First-principles data

At the r²SCAN-D4//ωB97X-D3(BJ) level, the gas-phase electron-impact dissociative ionization OsS2 + e⁻ → S⁺ + OsS + 2e⁻ (remark: not checked against measurements) shows a 0 K thermochemical threshold energy of 15.84 eV.
According to a collision-limit estimate on r²SCAN-D4//PBE0-D3(BJ), the gas-phase reaction AsH2(OEt) → AsH2 + OEt (remark: not checked against measurements) has a log10(k∞,max/s⁻¹) at 200 °C of -8.9, a log10(k∞,max/s⁻¹) at 300 °C of -4.0 and a log10(k∞,max/s⁻¹) at 400 °C of -0.6.
According to rev-vdW-DF2, Si(CH3)2* → SiCH3* + CH3* on Ru(0001) has a Si-C bond length in the transition state (breaking bond) of 2.28 Å, a TS imaginary mode frequency with a frozen slab (absolute value) of 155 1/cm, a net adsorbate charge at the transition state from Bader analysis of 0.39 e and a ΔZPE‡ (forward) of -0.01 eV.
According to transition-state theory on CCSD(T)//PBE0-D3(BJ), the gas-phase reaction As(OtBu)3 → As(OH)(OtBu)2 + Me2C=CH2 (remark: not checked against measurements) has a log10 of the high-pressure-limit rate constant in s⁻¹ at 200 °C of -11.0, a log10 of the high-pressure-limit rate constant in s⁻¹ at 300 °C of -6.6 and a log10 of the high-pressure-limit rate constant in s⁻¹ at 400 °C of -3.5.
According to HSE06 on r²SCAN+rVV10 geometries, polar orthorhombic (Pca21) ZrO2 ((111) film at -1% biaxial strain, uniform polarization reversal through the tetragonal structure) (remark: not checked against measurements) has a ferroelectric switching energy barrier of 38.7 meV per formula unit.
According to ωB97M-V/SMD//B3LYP-D4 with 12 explicit outer waters plus a DLPNO-CCSD(T) correction found without them, the aqueous speciation reaction [Sn(OH)4(H2O)2] + H3PO4 = [Sn(H2PO4)(OH)3(H2O)2] + H2O (ligand, in any protonation state: phosphate) (remark: not checked against measurements, and ωB97M-V/SMD's mean absolute error on binding constants is 1.8 log units) has a log10 equilibrium constant (25 °C) of 4.2.
According to HSE, an O dangling bond (backed by one Ge) with added H near the interface of GeO2 on Ge(001) (model 2) (depth in a-GeO2 = 4.3 Å, relative to interface 2) (remark: one site in one model; shallow levels aren't counted; a lower structure may be missing; includes a wider rearrangement of the stack) has an equilibrium charge state for any Fermi level position in the Ge gap of 0.00 e.
According to DD-PBE0, oxygen interstitial defect in amorphous In-Ga-Zn oxide of metal composition In:Ga:Zn = 5:1:3 (where the defect of charge 0 is a peroxide species, first O coordinated to Zn at 2.03 Å and In at 2.18 and 2.65 Å, second to In at 2.10 and 2.16 Å) (remark: a learned potential made the glass; not checked against measurements, and a related check on crystals missed; a single hole may be bound too weakly; one site in one model) has a (-1/0) defect level below the bottom of the conduction band of 0.75 eV, a (-2/-1) defect level below the bottom of the conduction band of 1.20 eV, a (-1/0) defect level above the top of the valence band of 2.25 eV and a (-2/-1) defect level above the top of the valence band of 1.80 eV.
According to ωB97M-V//ωB97X-D3(BJ), the gas-phase ion-pair formation e⁻ + SiF2(OtBu) → SiF(OtBu)⁺ + F⁻ + e⁻ (remark: not checked against measurements) has a 0 K thermochemical threshold energy of 10.11 eV.
According to RPBE on r²SCAN geometries, Ru_Ni substitutional defect in amorphous Ni55W45 (site-averaged) (remark: the same calculation in r2SCAN missed its lab check; a learned potential made the glass; only 2 sites gave a value; sites were chosen for an easy hop of the host's atom) has a relative activation energy for vacancy hopping vs Ni (barrier difference less binding) of 0.01 eV.
At the r²SCAN ΔSCF on r²SCAN+rVV10 geometries level, a Si atom (bonded to 4 O, and to Ru of the surface) of intact adsorbed Si(OEt)4 on bare RuAl(110) surface (at a coverage of 1.00/nm²) (remark: not checked against measurements; at best metastable, as a reacted form is lower) shows a core-level Si 2p3/2 binding-energy shift (relative to Si bonded to 4 O in gaseous Si(OEt)4, after adding the adsorbate-free surface's work function) of -1.48 eV, an initial-state part of the Si 2p3/2 shift (relative to Si bonded to 4 O in gaseous Si(OEt)4, after adding the adsorbate-free surface's work function) of 1.42 eV and a final-state (screening) part of the Si 2p3/2 shift (relative to Si bonded to 4 O in gaseous Si(OEt)4, after adding the adsorbate-free surface's work function) of -2.90 eV.
At the PBE0-D3(BJ)//ωB97X-D3(BJ) level, gaseous WF2Cl4 (name: tetrachlorodifluorotungsten) (remark: not checked against measurements) shows a VIE of 11.07 eV, an adiabatic ionisation energy of 10.34 eV, a vertical first electron affinity of 3.86 eV, an electron affinity E(optimized neutral) − E(optimized anion) of 4.07 eV and an anion vertical detachment energy of 4.28 eV.
At the r²SCAN-D4//ωB97X-D3(BJ) level, F⁻ formation from gaseous SiOF2 by electron-induced ion-pair dissociation, leaving SiOF⁺ (remark: not checked against measurements) shows a 0 K thermochemical threshold energy of 12.97 eV.
At the transition-state theory on optB88-vdW//r²SCAN+rVV10 level, Mo(CO)6 adsorbed on a full inhibitor layer of ethanol (bound by EtOH → C2H5O* + ½ H2; 5.9 per nm²), less one molecule per cell, on bare Mo(110) surface (in-plane cell area 1.54 nm²) (remark: not checked against measurements; the adsorbed molecule has taken so much charge that it has all but reacted; the inhibitors move aside, over an unknown barrier; the reference layer relaxed to a lower form; with estimated vibrations) shows an Arrhenius activation energy of molecular desorption at 250 °C of 2.87 eV, a log10 of the molecular desorption rate constant in s⁻¹ at 150 °C of -13.6, a log10 of the molecular desorption rate constant in s⁻¹ at 250 °C of -7.1 and a log10 of the molecular desorption rate constant in s⁻¹ at 350 °C of -2.7.
According to r²SCAN on rescaled PBEsol geometries, cleavage fracture on a (110) plane decorated with Pd_Fe substitutional defects in Fe [Im-3m] (Pd areal density 4.55 nm⁻², i.e. 1 per 4 in-plane primitive cells, uncharged cell, interlayer spacing 1.97 Å at the cut) (remark: not checked against measurements) has a change in rigid work of separation per Pd atom relative to the pure crystal of -0.61 eV, a maximum traction under rigid separation (estimated at the PBEsol peak-traction opening) of 31.1 GPa and a relative shift of the maximum traction from the pure-crystal value, estimated at the opening of maximum traction in PBEsol of -6.1 %.
According to HSE, N on O's site next to Ti on Ga's site in beta-Ga2O3 [C2/m] (in its lowest form at each charge) (remark: the pair may not be bound; the supercell may bias an open shell's anisotropy; not checked against measurements) has a ΔE_form at ε_vol = -1.5% (hydrostatic), q = +1, E_F at VBM of 58 meV, a ΔE_form at ε_vol = +1.5% (hydrostatic), q = +1, E_F at VBM of -57 meV, a ΔE_form (-2% biaxial strain, (001) plane, q = +1, E_F at VBM) of 164 meV, a ΔE_form (+2% biaxial strain, (001) plane, q = +1, E_F at VBM) of -69 meV, a change in defect formation energy at -1% strain under uniaxial stress along [100], charge state +1, Fermi level at the VBM of 28 meV and a change in defect formation energy at +1% strain under uniaxial stress along [100], charge state +1, Fermi level at the VBM of -25 meV.